Calculated properties

Task: estimate the B2GP-PLYP-D3(BJ)//ωB97X-D3(BJ) result for the gas-phase dissociative ionization e⁻ + MgCl(OtBu) → Mg(OtBu) + Cl⁺ + 2 e⁻ (remark: not checked against measurements).
Answer: 0 K thermochemical limit for the reaction 17.61 eV

Q: What does B2GP-PLYP-D3(BJ)//ωB97X-D3(BJ) give for the gas-phase dissociative electron attachment e⁻ + Ir(OAc)2 → Ir(OAc)⁻ (rearranged) + OAc (remark: not checked against measurements; a ground state's spin is unsure; spin-contaminated)?
A: The 0 K thermochemical limit for the reaction is 3.25 eV.

Task: estimate the B2GP-PLYP-D3(BJ)//ωB97X-D3(BJ) result for the gas-phase dissociative ionization e⁻ + Al(NEtMe2) → Al⁺ + NEtMe2 + 2 e⁻ (remark: not checked against measurements).
Answer: 0 K thermochemical limit for the reaction 6.55 eV

Q: What does B2GP-PLYP-D3(BJ)//ωB97X-D3(BJ) give for the gas-phase dissociative ionization e⁻ + NHCl2 → NHCl + Cl⁺ + 2 e⁻ (remark: not checked against measurements)?
A: The 0 K thermochemical limit for the reaction is 14.79 eV.

Q: What does B2GP-PLYP-D3(BJ)//ωB97X-D3(BJ) give for the gas-phase dissociative electron attachment e⁻ + AlHMe → AlH + CH3⁻ (remark: not checked against measurements)?
A: The 0 K thermochemical limit for the reaction is 1.99 eV.

Task: estimate the r2SCAN-D4//ωB97X-D3(BJ) result for electron-impact dissociative attachment of GaOCl gas forming GaCl and O⁻ (remark: not checked against measurements).
Answer: 0 K thermochemical limit for the reaction 1.76 eV

Task: estimate the r2SCAN-D4//ωB97X-D3(BJ) result for the gas-phase dissociative ionization e⁻ + Ti(MeCp)Cl3 → TiCl3⁺ + MeCp + 2 e⁻ (remark: not checked against measurements).
Answer: 0 K thermochemical limit for the reaction 11.87 eV

Q: What does CCSD(T)//ωB97X-D3(BJ) give for the gas-phase electron-impact dissociative ionization e + Si(SiH3)F2 → Si(SiH3)F⁺ + F + 2e (remark: not checked against measurements)?
A: The 0 K thermochemical limit for the reaction is 13.66 eV.

Q: What does ωB97M-V//ωB97X-D3(BJ) give for the gas-phase dissociative electron attachment e⁻ + HfCp2Br → HfCpBr + Cp⁻ (remark: not checked against measurements; a ground state's spin is unsure; spin-contaminated)?
A: The 0 K thermochemical limit for the reaction is 2.78 eV.

Q: What does r2SCAN-D4//ωB97X-D3(BJ) give for the ionizing collision of an electron with a free SiF2BrI molecule producing SiF2I + Br⁺ + 2e (remark: not checked against measurements)?
A: The 0 K thermochemical limit for the reaction is 15.75 eV.

Q: What does CCSD(T)//ωB97X-D3(BJ) give for electron-impact dissociative attachment of ZrCl2(OH) gas forming ZrCl(OH) and Cl⁻ (remark: not checked against measurements; a ground state's spin is unsure)?
A: The 0 K thermochemical limit for the reaction is 1.85 eV.

Task: estimate the PBE0-D3(BJ)//ωB97X-D3(BJ) result for the ionizing electron–(CF3)2CHOH collision yielding a rearranged CF3CHCF3 cation, neutral OH and 2 free electrons in the gas phase (parent molecule: hexafluoroisopropanol).
Answer: 0 K thermochemical limit for the reaction 13.26 eV

Q: What does ωB97M-V//ωB97X-D3(BJ) give for the F-loss channel forming CF2C⁻ in DEA to gaseous C2F3 (parent molecule: trifluorovinyl radical) (remark: not checked against measurements)?
A: The 0 K thermochemical limit for the reaction is 2.17 eV.

Task: estimate the ωB97M-V//ωB97X-D3(BJ) result for electron-impact dissociative attachment of C2F5CH2OH gas forming CF3CF2CH2O and H⁻ (parent molecule: 2,2,3,3,3-pentafluoro-1-propanol) (remark: not checked against measurements).
Answer: 0 K thermochemical limit for the reaction 3.71 eV

Q: What does PBE0-D3(BJ)//ωB97X-D3(BJ) give for the gas-phase dissociative electron attachment e⁻ + ZrCl2(NEt2) → ZrCl(NEt2)⁻ + Cl (remark: not checked against measurements)?
A: The 0 K thermochemical limit for the reaction is 4.66 eV.

Q: What does PBE0-D3(BJ)//ωB97X-D3(BJ) give for the O-loss channel forming RuOF⁻ in DEA to gaseous RuO2F (remark: not checked against measurements; a ground state's spin is unsure)?
A: The 0 K thermochemical limit for the reaction is 2.47 eV.